When BaLaCo2O5 (P4/mmm) is calculated with BEEF-vdW, the mean density of states in a window of roughly ±0.4 eV centred on E$_{F}$ is 0.718 states/eV per atom, the spin polarization near the Fermi level is -56.16 % and the largest atomic spin magnetic moment is 2.257 μB.